When the reaction O-W(NtBu)2(NMe2)* + NH3 → O-W(NtBu)(NH2)(NHtBu)(NMe2)* (addition across a double bond; following O-H* + W(NtBu)2(NMe2)2 → O-W(NtBu)2(NMe2)* + HNMe2; the grafted W is bonded to one O of the surface) on α-cristobalite SiO2(101) slab with 4.9 single Si–OH groups per square nanometer of surface (cell area 1.63 nm²) is calculated with HSE06-D3(BJ)//r2SCAN+rVV10, the calculated thin-slab band gap including surface states before the reaction is 5.08 eV, the slab HOMO energy vs. vacuum before reaction is -6.15 eV, the slab LUMO energy relative to vacuum before the reaction step is -1.07 eV, the calculated energy gap of the thin slab including surface states at the reaction's saddle point is 4.50 eV and the calculated gap between the highest occupied and lowest unoccupied levels of the thin slab bearing the adsorbed products (surface states included) is 4.57 eV.

We ran HSE06-D3(BJ)//r2SCAN+rVV10 on the etch step (*GeH)(*Si)2Si(OH) + H2O(g) → (*GeH)(*Si)Si(OH)2 + *SiH (H2O breaking the Si-Si back bond) on H-covered Si0.5Ge0.5(100) surface (2×1, 1 H on each dimer atom) (silicon atom with starting bonds of 1.66 Å to oxygen, 2.35 and 2.36 Å to silicon and 2.47 Å to germanium, losing the 2.36 Å bond, 1.22 nm² simulation cell) (remark: its k-points omit Γ, so the gap may be too wide; one random arrangement of the alloy) and found that its calculated band gap of the thin slab before the reaction step, including surface states is 2.01 eV, its slab HOMO energy vs. vacuum before the reaction step is -5.20 eV, its lowest unoccupied level of the slab relative to the vacuum level before reaction is -3.19 eV, its calculated E_gap (thin slab, incl. surface states, TS) is 1.86 eV and its calculated gap between the highest occupied and lowest unoccupied levels of the thin slab with adsorbed products, including surface states is 2.14 eV.